Calculated properties

fluorinated In2O3(111) surface of the bixbyite phase at a F coverage of 3.4 nm⁻², ligand transfer F* + Si(CH3)3(NMe2) → NMe2* + SiF(CH3)3, which hands NMe2 to a top In atom (originally bonded to 3 O and 3 F), 1.78 nm² surface cell by HSE06-D3(BJ)//r2SCAN+rVV10 (remark: not checked against measurements; the reagent may bind far more strongly at the surface's O) -> E_ads of the reactant prior to reaction (more negative = stronger binding) -1.01 eV
monolayer h-BN, reaction H2O → OH* + H* (dissociative adsorption), 1.35 nm² cell by transition-state theory on HSE06-D3(BJ)//r2SCAN+rVV10 (remark: r2SCAN+rVV10 missed its lab check on barriers) -> log10(r/s⁻¹) per free site from the gas at 1 Torr and 100 °C -17.5, log10(r/s⁻¹) per free site from the gas at 1 Torr and 200 °C -13.4, log10(r/s⁻¹) per free site from the gas at 1 Torr and 300 °C -10.8, log10(r/s⁻¹) per free site from the gas at 1 Torr and 400 °C -8.9
β-silicon nitride, interstitial Rh, charge +2, spin 1/2, about Ci symmetry, nucleus: Si with 4 N at 1.70 to 1.78 Å, 2.81 Å from the atom with the most spin, mean of 2 alike by PBEsol on HSE06 geometries (remark: the isotropic part lacks core polarization) -> isotropic HFCC of ²⁹Si -0.03 MHz, anisotropic ²⁹Si hyperfine constant b (A∥ = a + 2b) -0.64 MHz
Si(111) slab with every first-layer Si terminated by a single CH3, N atom (in N2O; bonded to N and O) of reacted N2O (turned into CH3N2O (with CH3 from the slab, on Si)), at a coverage of 0.87/nm² by r2SCAN ΔSCF on r2SCAN+rVV10 geometries (remark: not checked against measurements; other products may be lower) -> initial-state part of the N 1s shift (relative to N bonded to N and O in gaseous N2O) -3.37 eV
orthorhombic antipolar HfO2 (space group No. 61, Pbca) containing erbium on 6.25% of its cation sites and charge-balancing oxygen vacancies on 1.56% of its O sites, in-plane lattice fixed to the polar phase's (001) plane at 0% biaxial strain, most stable orientation of this phase, one Hf30Er2O63 special quasirandom structure by HSE06 on r2SCAN+rVV10 geometries (remark: not checked against measurements) -> energy above the polar Pca2_1 film -10.9 meV per formula unit
gaseous NbFCl, name: chlorofluoroniobium by G0W0@ωB97X-D3(BJ)//ωB97X-D3(BJ) (remark: not checked against measurements) -> vertical ionization energy from occupied level 1 (counted from the HOMO, degenerate levels as one) 8.4 eV, vertical ionization energy from occupied level 2 (counted from the HOMO, degenerate levels as one) 8.9 eV, vertical ionization energy from occupied level 3 (counted from the HOMO, degenerate levels as one) 12.2 eV, vertical ionization energy from occupied level 4 (counted from the HOMO, degenerate levels as one) 12.8 eV, vertical ionization energy from occupied level 5 (counted from the HOMO, degenerate levels as one) 15.1 eV, vertical ionization energy from occupied level 6 (counted from the HOMO, degenerate levels as one) 15.9 eV
orthorhombic Si2N2O (disilicon dinitride oxide) [Cmc2_1, No. 36], Co-for-Si substitution, charge -1, spin 2, about C1 symmetry, nucleus: Co with 1 O at 1.79 Å and 3 N at 1.88 Å, part of the defect and with the most spin by PBEsol on HSE06 geometries (remark: transition-metal guests' couplings missed their lab check; the orbital term is left out, and may be large) -> ⁵⁹Co isotropic hyperfine parameter a -101 MHz, anisotropic ⁵⁹Co hyperfine parameter b (A∥ = a + 2b) 33.7 MHz
Sn adatom on Rh(100) by RPBE (remark: the same calculation in r2SCAN+rVV10 missed its lab check on metal adatoms) -> energy change on adsorbing an isolated atom on the surface (negative if bound) -4.583 eV
polar orthorhombic (Pca21) ZrO2 with Mg on 3.12% of the cation sites and Mo on 3.12% of the cation sites, stress-free, one quasi-random Zr30MgMoO64 cell, uniform polarization reversal with the polar and spacer layers swapping roles by r2SCAN (remark: not checked against measurements) -> energy of the polarization-reversed state with respect to the starting state, for a fixed dopant arrangement -2.0 meV per formula unit, Ps = ΔP/2 along the c axis 49.0 μC/cm2
(101) face of alpha-cristobalite SiO2 carrying 4.9 hydroxyls per square nanometre as single silanols, C atom (in C2CoNO3; bonded to O and Co; one of 2 alike) of the adsorbed product of the step Co(CO)3(NO) → Co(CO)2(NO)* + CO, at a coverage of 0.61/nm² by HSE06 ΔSCF on r2SCAN+rVV10 geometries (remark: its lab check passed, but had no case like this; the product may have lower forms) -> C 1s BE (vs. E_vac of the adsorbate-free surface, one-point calibration to experiment) 293.30 eV
Ga-Zn-O in the amorphous phase (Ga:Zn at. ratio 1:5), Ga atom (bonded to 5 O at 1.87 to 2.30 Å), quenched, defect-free, sample ID 7 by LAK on r2SCAN geometries (remark: such values missed their lab check; a learned potential made the glass; the sign means little, as η is near 1) -> ⁷¹Ga QCC (C_Q) -15.0 MHz
hexagonal HfB2 (hafnium diboride) [P6/mmm, No. 191], vacancy-mediated migration of Ca, substitutional on the Hf site, paired with V_Hf by PBEsol on r2SCAN geometries (remark: not checked against measurements; may not be converged with the cell's size) -> solute–vacancy binding energy (positive = attractive) -0.39 eV
β-phase PbF2(111), reaction PbCl* + F* → Pb vacancy + PbFCl(g) at a top Pb atom (originally bonded to 7 F), 1.35 nm² surface cell by RPBE//r2SCAN+rVV10 (remark: not checked against measurements; may include a rearrangement of the surface; the vacancy's form may be peculiar to r2SCAN+rVV10) -> energy to desorb the etch product 1.80 eV
2H-MoTe2 (space group P63/mmc) doped with 1.6×10²¹ cm⁻³ arsenic occupying 6.25% of the tellurium sites, bulk layered host at its undoped r2SCAN+rVV10 lattice constants, regularly spaced neutral dopants, without spin-orbit effects by HSE06 on r2SCAN+rVV10 geometries (remark: not checked against measurements; its carriers are neither clearly free nor bound) -> height of the K conduction valley above the conduction band minimum, undoped host 0.175 eV, doped-minus-undoped energy of the conduction valley at K relative to the conduction band edge -0.068 eV, K valley depth below the valence band maximum (undoped host) 0.054 eV
the gas-phase reaction CoCp2 + Si(OCH3)(OSiH3)3 → Co(CH3O)Cp + Si(OSiH3)3(cyclo[CHCHCHCHCH]), second reactant: a molecular model of a methoxy group; surface modeled: silica by transition-state theory with Eckart tunneling on ωB97M-V//ωB97X-D3(BJ) (remark: not checked against measurements; another of the model's groups binds in the highest saddle, which may lie too low; needs a change of spin, so may be far slower; another path, which needs no crossing of spins, may set the rate) -> log10(k∞/k_coll) at 100 °C, quartet path -24.0, log10(k∞/k_coll) at 200 °C, quartet path -20.4, log10(k∞/k_coll) at 300 °C, quartet path -18.0, log10(k∞/k_coll) at 400 °C, quartet path -16.3
HfZrO4 (HZO) [Pc, No. 7], Al–F complex (Al_Zr–F_O), polar orthorhombic phase, Hf and Zr in alternate (001) planes, charge -1, spin 1/2, on the O site with 1 Hf and 2 Zr at a mean 2.11 Å, about C1 symmetry, nucleus: Hf with 7 O at 2.05 to 2.28 Å, 3.29 Å from the atom with the most spin by HSE06 -> Voronoi atomic spin population ρ 0.105 electrons, Np↑ − Np↓ in the atom's PAW sphere 0.002 electrons, atomic d spin population ρd (PAW sphere) 0.082 electrons
breaking by water, helped by H3PO4, of the Si-Si bond of an edge Si(OH)F-Si on a ten-atom silicon cage capped with H (a (100)-face cluster model of silicon), in aqueous solution, extra explicit waters: 3, etchant: 1 M, mechanism: associative by ωB97M-V/C-PCM//B3LYP-D4 (remark: this method missed its lab check; the change with temperature is unreliable) -> common logarithm of the transition-state theory (TST) rate per bond per second in 1 molar etchant at 80 °C -4.1, common logarithm of the transition-state theory (TST) rate per bond per second in 1 molar etchant at 160 °C -3.2
trigonal Ni2Al3 intermetallic [P-3m1, No. 164], interstitial B, other low-energy position, B in place of a host Ni pushed off-site, B neighbors Al ×8 and Ni ×3, B offset 0.23 Å from the nearest regular Ni lattice site by PBEsol on rescaled r2SCAN geometries (remark: not checked against measurements; the lowest interstitial has a host atom off its site, which may take a high barrier to reach) -> energy relative to the most stable r2SCAN site (B with 8 Al and 3 Ni neighbors, host Ni displaced off the lattice sites) excluding zero-point energy 0.04 eV
amorphous In-Ga oxide (In:Ga = 1:2), O atom (bonded to 3 Ga at 1.89 to 1.96 Å), defect-free, quenched sample 8 by LAK on r2SCAN geometries (remark: such values missed their lab check; a learned potential made the glass) -> ¹⁷O quadrupole coupling constant (C_Q) 3.96 MHz
clean Mo(211) surface after uptake of 1.0 N atoms/nm², 0.97 nm² surface cell by r2SCAN+rVV10 (remark: r2SCAN+rVV10's magnetism here may be an artefact) -> broken back-bond count per simulation cell 0
rhombohedral perovskite lanthanum aluminate, Hf–Sr complex (Hf_Al–Sr_La), lowest-energy configuration for each charge state by HSEsol (remark: not checked against measurements) -> (0/+) thermodynamic transition level above the valence band edge 0.06 eV
perovskite SrZrO3 with 1 Sc for Zr and 1 interstitial H in 8 formula units, lowest arrangement found, stress-free, space group P1, pseudocubic axes a ≤ b ≤ c, single domain at 0 K and fixed strain by r2SCAN+rVV10 with PBEsol's Born charges and ε∞ (remark: this method missed its lab check; the cell is polar, so this may be a frozen ferroelectric's response) -> average static dielectric constant 31.5, zero-frequency relative permittivity along a 28.9, static dielectric constant along b 30.9, static permittivity parallel to the c axis 34.8
Ir(acac)(CO)2 on Ir(100), acac: acetylacetonate by detailed balance with unit sticking on optB88-vdW//rev-vdW-DF2 (remark: the same calculation in rev-vdW-DF2 missed its lab check on binding energies) -> base-10 logarithm of the desorption rate constant in s⁻¹ at 200 °C -16.8, base-10 logarithm of the desorption rate constant in s⁻¹ at 300 °C -10.5, base-10 logarithm of the desorption rate constant in s⁻¹ at 400 °C -6.2
AlN(10-10) surface with every topmost Al capped by one NH2 and every topmost N by one H, Al atom (in C3H10AlN2O; bonded to O and N, and to 3 N of the surface) of the adsorbed product of the step N-AlMe(OiPr)* + N2H4 → N-Al(OiPr)(NHNH2)* + CH4 (earlier: AlMe2(OiPr) monomer binds at N-H and loses Me as CH4), at a coverage of 1.08/nm² by PBEsol ΔSCF on r2SCAN+rVV10 geometries (remark: not checked against measurements; the product may have lower forms) -> Al 2p3/2 core-level binding energy shift ΔEB referenced to Al bonded to O and 2 C in the free Al(CH3)2(OiPr) molecule -1.94 eV